DFT results

Formula & Space group & Case & Theory & Lowest optical phonon at the zone centre (negative if imaginary) [cm⁻¹] \\
\hline
cubic NiSi$_2$ (nickel disilicide) & No. 225 & +3.6% biaxial strain in the (111) plane & HSE12s & 260.7 \\